Computed values

Task: estimate the PBEsol result for Mg at the In position (site 3 of 5) in Al₂In₅P₇ [P1, No. 1] (1/10 substitution).
Answer: calculated maximum gap around the Fermi energy 1.237 eV and calculated energy gap between occupied and unoccupied states 0.000 eV

Q: What does WC give for Pd₂NiCo₂Si₁₀ [Immm, No. 71] (remark: doubtful: it includes the strain energy of another functional's geometry)?
A: The mixing enthalpy with respect to Immm Co₂Ni₃Si₁₀ and Immm Co₂Pd₃Si₁₀ is 6.095 meV/atom.

Q: What does PBEsol give for the (100) facet of Pd₂UGe₂ [I4/mmm, No. 139] (t_film = 4.1 Å) (remark: not the ground state)?
A: The calculated band gap is 0.00 eV.

Task: estimate the HSE06 result for LaN₂ [I4/mmm, No. 139].
Answer: density of states within about 0.4 eV of the Fermi energy 0.466 states/eV per atom

Task: estimate the r²SCAN+rVV10 result for 1T-niobium disulphide.
Answer: density of states within about 0.4 eV of the Fermi energy 0.517 states/eV per atom

Task: estimate the r²SCAN+D3(BJ) result for CuSc₃ [Immm, No. 71].
Answer: heat of formation -0.11 eV per atom

Q: What does r2SCAN give for Bi at the Te position (next to 1 Ag and 2 In) in AlIn₄AgTe₈ [P4̄2m, No. 111] (1/16 substitution)?
A: The lattice parameter a is 6.268 Å, the lattice parameter c is 12.58 Å, the average distance from the dopant site to its 3 nearest neighbors is 2.897 Å and the relative change in volume per atom is -0.158 %.

Q: What does HSE06 give for Zn₃Y₆Si₂Ge [C2/m, No. 12]?
A: The calculated band gap is 0.00 eV.